First-principles data

compound; case; functional; remark; result
bare cubic TaN(100), distorted; "reaction Ru(EtCp)2 → C14H17Ru* + H* (by C-H scission, with the H going to the surface's N; Ru(EtCp)2 = bis(ethylcyclopentadienyl)ruthenium), 1.54 nm² cell"; r²SCAN+rVV10; "a structure isn't fully relaxed; the ideal slab's distortion is peculiar to this cell"; "H–N separation at the saddle point for the bond that forms 1.32 Å; dTS(C–H) of the bond cleaved in the reaction 1.42 Å; lower bound on the magnitude of the imaginary vibrational frequency at the transition state 1379 cm⁻¹"
Si0.5Ge0.5(100)-(2×1):H (1 H per dimer atom); reaction Si-H* + HfCp(NMe2)3 → Si-Hf(C5H5)(NMe2)2* + HNMe2 (HfCp(NMe2)3 = (cyclopentadienyl)tris(dimethylamido)hafnium), 1.22 nm² periodic slab model; r²SCAN+rVV10; one random arrangement of the alloy; "H–N separation at the saddle point for the bond that forms 1.34 Å; Hf–Si separation at the saddle point for the bond that forms 4.49 Å; dTS(Si–H) of the bond cleaved in the reaction 1.82 Å; lower bound on the magnitude of the imaginary vibrational frequency at the transition state 960 cm⁻¹"
bare (100) face of TiN; "reaction Ru(acac)2(CO)2 → C12H13O6Ru* + H* (by C-H scission, with the H going to the surface's N; Ru(acac)2(CO)2 = bis(acetylacetonato)dicarbonylruthenium), 1.78 nm² periodic slab model"; r²SCAN+rVV10; -; "H–N separation at the saddle point for the bond that forms 1.29 Å; dTS(C–H) of the bond cleaved in the reaction 1.45 Å; lower bound on the magnitude of the imaginary vibrational frequency at the transition state 1347 cm⁻¹; ZPE correction to the transition-state energy, relative to the separated reactants -0.21 eV"
Cu2O(100) with 5.6 bridging OH per nm² (a model of copper's native oxide), carrying the product of O-H* + Mo(NMe2)4 → O-Mo(NMe2)3* + HNMe2; reaction Mo(NMe2)3* + H2 → MoH(NMe2)2* + HNMe2, 1.43 nm² periodic slab model; r²SCAN+rVV10; its electronic state is in doubt; "H–N separation at the saddle point for the bond that forms 1.46 Å; Mo–H separation at the saddle point for the bond that forms 1.95 Å; H-H separation in the transition state, bond broken in the reaction 0.92 Å; dTS(Mo–N) of the bond cleaved in the reaction 2.12 Å; lower bound on the magnitude of the imaginary vibrational frequency at the transition state 956 cm⁻¹; ZPE correction to the transition-state energy, relative to the separated reactants 0.10 eV"